Crystal; Case; Functional; Remark; Eigenvalue of A(²⁹Si) closest to zero [MHz]; ²⁹Si hyperfine parameter A_2 (principal values ordered by magnitude) [MHz]; Silicon-29 hyperfine interaction along the principal axis of strongest coupling [MHz]
c-Si; H interstitial defect paired with a Si vacancy, charge 0, spin 1/2, about Cs symmetry, nucleus: Si with 4 Si at 2.34 to 2.38 Å, 5.95 Å from the atom with the most spin, mean of 2 alike; HSE; the isotropic part lacks core polarization; -12.3; -12.5; -21.3